r2SCAN + SOC run on tetragonal Ba₃GeO₅ (I4/mcm, no. 140), hole carriers finished: Seebeck coefficient at 900 K and a carrier concentration of 1e+18 cm⁻³ = 824 μV K⁻¹, Seebeck coefficient at 900 K and a carrier concentration of 1e+19 cm⁻³ = 626 μV K⁻¹, Seebeck coefficient at 900 K and a carrier concentration of 1e+20 cm⁻³ = 427 μV K⁻¹, Seebeck coefficient at 900 K and a carrier concentration of 1e+21 cm⁻³ = 226 μV K⁻¹
r2SCAN + SOC run on hexagonal KAs₄O₆Br (P6/mmm, no. 191), hole carriers finished: maximum S²σ/τ at 300 K = 16 ×10¹⁰ W/(m K² s), maximum S²σ/τ at 600 K = 31 ×10¹⁰ W/(m K² s), maximum S²σ/τ at 900 K = 36 ×10¹⁰ W/(m K² s)